{"compound": "CaCu2GaAl", "space_group": "I-4m2", "method": "r2SCAN+SOC", "DOS near EF (about ±0.2 eV) [states/eV per atom]": 0.439}